Formula	Space group	System	Theory	Work function [eV]
TiMo	-	thin film exposing the (010) face, about 9 Å thick ({110} on the underlying cubic axes)	DFT-LDA	4.9
GeSnC2(11-20) slab	R3m	5.1 Å film	WC	4.4
RbAu4In2(101) slab	I4/mcm	12.1 Å film	GGA-PBEsol	3.3
Ta2VC3(010) slab	Immm	8.7 Å film	GGA-PBE	3.7